Calculated properties

At the DFT (r2SCAN) level, orthorhombic KPrF$_4$ (space group #62) (remark: without LO-TO splitting) shows a highest optical phonon frequency at Γ of 420 cm^-1.